Calculated properties

Task: estimate the r²SCAN+rVV10 result for (cyclopentadienyl)tris(dimethylamido)hafnium adsorbed on a full inhibitor layer of pyrrole (bound by pyrrole → C4H4N* + ½ H2; 4.0 per nm²), less one molecule per cell, on clean copper (111) surface (1.48 nm² surface unit cell) (remark: not checked against measurements).
Answer: molecular adsorption energy (negative if bound) -1.17 eV

Q: What does rev-vdW-DF2//r²SCAN+rVV10 give for bis(ethylbenzene)molybdenum adsorbed on a full inhibitor layer of bis(dimethylamino)dimethylsilane (bound by SiMe2(NMe2)2 → SiC4H12N* + C2H6N*; 1.3 per nm²), less one molecule per cell, on clean tungsten (110) surface (1.48 nm² surface unit cell) (remark: not checked against measurements; a structure isn't fully relaxed; crowded by its periodic images)?
A: The molecular adsorption energy (negative if bound) is -2.42 eV.

Q: What does r²SCAN+rVV10 give for dicarbonyl(methylcyclopentadienyl)(nitrosyl)molybdenum adsorbed on a full inhibitor layer of acetic acid (bound by AcOH + OH* → C2H3O2* + H2O; 5.4 per nm²), less one molecule per cell, on OH-terminated amorphous Al2O3 (7.2 OH nm⁻²) (1.11 nm² surface unit cell) (remark: not checked against measurements; one patch of a glass that a learned potential made; the reference layer relaxed to a lower form; the slab has a lower form)?
A: The molecular adsorption energy (negative if bound) is -0.89 eV.

Task: estimate the optB88-vdW//r²SCAN+rVV10 result for butylsilane adsorbed on bare TiN(100) (1.16 nm² cell) (remark: not checked against measurements).
Answer: molecular adsorption energy (negative if bound) -1.00 eV

Task: estimate the optB88-vdW//r²SCAN+rVV10 result for bis(ethylbenzene)molybdenum adsorbed on a full inhibitor layer of trimethoxy(propyl)silane (bound by Si(nPr)(OMe)3 + H* → SiC5H13O2* + CH4O; 2.8 per nm²) on amorphous SiO2 with 4.1 OH per nm² (1.45 nm² cell) (remark: not checked against measurements; one patch of a glass that a learned potential made; the slab has a lower form).
Answer: molecular adsorption energy (negative if bound) -0.96 eV

Q: What does HSE06-D3(BJ)//r²SCAN+rVV10 give for (dimethylamino)trimethylsilane adsorbed on β-Si3N4(0001) with 6.0 OH/nm² and 6.0 NH/nm² (1.50 nm² surface unit cell) (remark: not checked against measurements; the slab has a lower form)?
A: The molecular adsorption energy (negative if bound) is -0.99 eV.

Q: What does optB88-vdW//r²SCAN+rVV10 give for tetrakis(dimethylamido)hafnium adsorbed on a full inhibitor layer of butanal (bound by butanal → C4H7O* + ½ H2; 3.8 per nm²), less one molecule per cell, on clean ruthenium (0001) surface (1.57 nm² surface unit cell) (remark: not checked against measurements)?
A: The molecular adsorption energy (negative if bound) is -0.88 eV.

Task: estimate the rev-vdW-DF2//r²SCAN+rVV10 result for tetrakis(dimethylamido)hafnium adsorbed on a full inhibitor layer of ethanethiol (bound by EtSH + OH* → C2H5S* + H2O; 3.3 per nm²), less one molecule per cell, on OH-terminated amorphous HfO2 (6.7 OH nm⁻²) (1.19 nm² surface unit cell) (remark: not checked against measurements; one patch of a glass that a learned potential made).
Answer: molecular adsorption energy (negative if bound) -1.06 eV

Task: estimate the ωB97M-V//r²SCAN+rVV10 result for H2 adsorbed on a full inhibitor layer of bis(dimethylamino)dimethylsilane (bound by SiMe2(NMe2)2 + H* → SiC4H12N* + C2H7N; 3.1 per nm²) on amorphous Ta2O5 with 4.7 OH per nm² (1.27 nm² cell) (remark: r2SCAN+rVV10 missed its lab check on layers' densities and losses; one patch of a glass that a learned potential made; the slab has a lower form).
Answer: molecular adsorption energy (negative if bound) -0.04 eV

Q: What does optB88-vdW//r²SCAN+rVV10 give for Mo(CO)6 adsorbed on a full inhibitor layer of 1-octanethiol (bound by OctSH → C8H17S* + ½ H2; 5.9 per nm²), less one molecule per cell, on clean molybdenum (110) surface (1.54 nm² surface unit cell) (remark: not checked against measurements; the reference layer relaxed to a lower form)?
A: The molecular adsorption energy (negative if bound) is -0.48 eV.

Task: estimate the HSE06-D3(BJ)//r²SCAN+rVV10 result for tetrakis(dimethylamido)hafnium adsorbed on a full inhibitor layer of butanethiol (bound by BuSH + OH* → C4H9S* + H2O; 3.0 per nm²) on hydroxylated monoclinic ZrO2(-111) facet bearing 4.5 bridging OH groups per square nanometer (1.33 nm² surface unit cell) (remark: not checked against measurements).
Answer: molecular adsorption energy (negative if bound) -1.11 eV